Calculated properties

RPBE gives Mn substituting for Ni at the coincidence interface of Si-terminated NiSi2(111) with Ti-terminated TiN(111) (one solute atom per 0.88 nm², matched at 7:12 surface cells, rotated by 10.9°, TiN strained by -2.8% and -2.8%) (remark: the same calculation in r2SCAN missed its lab check; an idealized interface, with no sites tried inside the TiN; the conductor would break within itself first) a Rice-Wang change in the work of separation per solute atom (negative if embrittling) (solute on the TiN fracture surface) of 2.64 eV. PBEsol gives Ti_Mo substitutional defect at the coincidence-site interface of tetragonal-phase MoSi₂(110) and N-terminated TiN(111) (A = 0.71 nm² per solute, coincidence lattice of 4:9 surface meshes, azimuthal rotation 0.1°, TiN strained by 0.9% and 0.6%) (remark: the same calculation in r2SCAN missed its lab check; an idealized interface, with no sites tried inside the TiN; a lower, rearranged form isn't counted; the fracture surfaces are metastable) a Rice-Wang change in the work of separation per solute atom (negative if embrittling) (solute on the MoSi2 fracture surface) of 0.67 eV. r2SCAN predicts that B at the Σ9 (221)[1-10] symmetric tilt grain boundary in bcc W (one solute atom per 0.90 nm²) (remark: only its sign was checked against measurements) has a Rice-Wang change in the work of separation per solute atom (negative if embrittling) (solute at its most stable site on either fracture surface) of 0.61 eV and a change in the work of separation per area (solute at its most stable site on either fracture surface) of 0.11 J/m². r2SCAN gives interstitial F at the Si-terminated NiSi₂(111) ∥ Ta-terminated WC-prototype TaN(0001) coincidence interface (A = 0.88 nm² per solute, coincidence lattice of 7:12 surface meshes, azimuthal rotation 10.9°, TaN strained by -1% and -1%) (remark: this method missed its lab check; an idealized interface, with no sites tried inside the TaN; the host has moments that may be an artifact; the conductor would break within itself first) a Rice-Wang change in the work of separation per solute atom (negative if embrittling) (solute on the NiSi2 fracture surface) of -2.24 eV and a change in the work of separation per area (solute on the NiSi2 fracture surface) of -0.41 J/m². PBEsol predicts that C segregant at the coincidence interface between Cu(111) and β-Si₃N₄(0001) (A = 0.50 nm² per solute, coincidence lattice of 9:1 surface meshes, azimuthal rotation 0°, Si₃N₄ strained by -0.3% and -0.3%) (remark: the same calculation in r2SCAN missed its lab check; an idealized interface, with no sites tried inside the Si3N4; the fracture surfaces are metastable; the conductor would break within itself first; holds only for this coverage, as the guest rebuilds the face; includes a transfer of charge that parted faces wouldn't have) has a Rice-Wang change in the work of separation per solute atom (negative if embrittling) (solute on the Si3N4 fracture surface) of -1.09 eV. r2SCAN predicts that Mo in place of Al at the Σ = 3 (112) symmetric tilt grain boundary (tilt axis [11̄0]) in L1_2 Al₃Sc (Γ = 1/1.64 atoms/nm²) (remark: not checked against measurements; the host has moments that may be an artifact; the cut leaves faces that lie above the crystal's plain ones) has a Rice-Wang change in the work of separation per solute atom (negative if embrittling) (solute at its most stable site on either fracture surface) of 0.50 eV, a change in the work of separation per area (solute at its most stable site on either fracture surface) of 0.05 J/m² and a free-surface segregation energy from a substitutional site in bulk Al3Sc (negative if bound) (solute at its most stable site on either fracture surface) of -0.32 eV. PBEsol predicts that Zr at the Ir(111)/TiN(111) coincidence interface with Ti-terminated TiN (A = 1.02 nm² per solute, coincidence lattice of 16:13 surface meshes, azimuthal rotation 13.9°, TiN strained by 0.8% and 0.8%) (remark: the same calculation in r2SCAN missed its lab check; an idealized interface, with no sites tried inside the TiN; the conductor would break within itself first) has a Rice-Wang change in the work of separation per solute atom (negative if embrittling) (solute on the TiN fracture surface) of 3.12 eV. PBEsol gives Zn at the coincidence interface of Rh(111) with N-terminated TiN(111) (one solute atom per 1.00 nm², matched at 16:13 surface cells, rotated by 13.9°, TiN strained by -0.4% and -0.4%) (remark: the same calculation in r2SCAN missed its lab check; an idealized interface, with no sites tried inside the TiN) a Rice-Wang change in the work of separation per solute atom (negative if embrittling) (solute on the Rh fracture surface) of -0.30 eV.